Tm3Ni7B2 (P63/mmc): theory against experiment

Lattice constant a
- calculated, DFT (PBE): 5.022 Å
- expt.: 5.013 Å (298 K)

Lattice constant c
- calculated, DFT (PBE): 14.23 Å
- expt.: 14.231 Å (298 K)
- expt.: 14.31 Å (298 K)